First-principles data

According to GGA-PBEsol, Nb_3/β-Mo2N(001) (bare surface) (lowest form found, unreacted with the surface) (remark: the same calculation in r2SCAN+rVV10 missed its lab check; rests on an intact structure that is metastable against reacting with the surface; the program warned about an electronic state) has an average binding energy per atom of the supported cluster, free-atom reference (positive = bound) of 6.53 eV.
According to GGA-PBEsol, Pt_2 cluster on monolayer MoTe2 (lowest form found, unreacted with the surface) (remark: the same calculation in r2SCAN+rVV10 missed its lab check; the program warned about an electronic state) has an average binding energy per atom of the supported cluster, free-atom reference (positive = bound) of 4.00 eV.
At the r²SCAN+rVV10 level, a supported In4 cluster on low-cristobalite SiO2(101) covered with OSiMe3 at 2.4 groups/nm² and OH at 2.4 groups/nm² (lowest form found, unreacted with the surface) (remark: this method missed its lab check; may include a change of the surface itself; an atom lies within the surface) shows an average binding energy per atom of the supported cluster, free-atom reference (positive = bound) of 1.44 eV and a fragmentation energy into adsorbed clusters of 2 and 2 atoms of 1.85 eV.
According to HSE06+D3(BJ)//r²SCAN+rVV10, Nb cluster with 4 atoms on a free-standing MoS2 single layer containing V_S at one in 16 top S sites (lowest form found, unreacted with the surface) (remark: the same calculation in r2SCAN+rVV10 missed its lab check; rests on an intact structure that is metastable against reacting with the surface; the flat form isn't level) has an average binding energy per atom of the supported cluster, free-atom reference (positive = bound) of 5.17 eV.
At the HSE06+D3(BJ)//r²SCAN+rVV10 level, Ir_4 on clean monoclinic WO3(001) (lowest form found, unreacted with the surface) (remark: the same calculation in r2SCAN+rVV10 missed its lab check; the program warned about an electronic state) shows an average binding energy per atom of the supported cluster, free-atom reference (positive = bound) of 4.28 eV and a fragmentation energy into adsorbed clusters of 2 and 2 atoms of 3.73 eV.
According to GGA-PBEsol, a 4-atom Nb cluster on Cu(100) (lowest form found, unreacted with the surface) (remark: the same calculation in r2SCAN+rVV10 missed its lab check; the program warned about an electronic state) has an average binding energy per atom of the supported cluster, free-atom reference (positive = bound) of 6.37 eV.
According to HSE06+D3(BJ)//r²SCAN+rVV10, Nb_2 cluster on monolayer WS2 (lowest form found, unreacted with the surface) (remark: the same calculation in r2SCAN+rVV10 missed its lab check) has an average binding energy per atom of the supported cluster, free-atom reference (positive = bound) of 3.28 eV.
According to rev-vdW-DF2, a 2-atom Sn cluster on monolayer h-BN (lowest form found, unreacted with the surface) (remark: the same calculation in r2SCAN+rVV10 missed its lab check; the program warned about an electronic state) has an average binding energy per atom of the supported cluster, free-atom reference (positive = bound) of 1.50 eV.
At the GGA-PBEsol level, a 3-atom Mn cluster on bare InP(110) (lowest form found, unreacted with the surface) (remark: the same calculation in r2SCAN+rVV10 missed its lab check; an atom lies within the surface; rests on an intact structure that is metastable against reacting with the surface; the flat form isn't level) shows an average binding energy per atom of the supported cluster, free-atom reference (positive = bound) of 3.36 eV.